Computed values

According to RPBE//rev-vdW-DF2, CH$_2$CO* dissociation to CH$_2$C* + O* at the (100) surface of iridium (remark: not checked against measurements) has a reaction energy at infinite separation of the adsorbed species of 0.14 eV.
At the PBE0-D3(BJ) on r²SCAN+rVV10 geometries level, the reaction In-O + HF → In-F + H-O of one molecule with one In-O bond in vitreous InGaZnO$_4$ (at one 2.26 Å bond picked as typical, with the attacked In bonded to 6 O, and the leaving O to 2 Zn and 2 In at angles of 90°, 99° and 132° to the bond) (remark: the same calculation in r2SCAN+rVV10 missed its lab check on reaction energies; a learned potential made the glass; other bonds change too; the search is unsure in glasses with a metal; the molecule falls apart with no barrier) shows a ΔE$_r$ with respect to the isolated gas molecule and the empty glass host (exothermic if < 0) of 0.34 eV.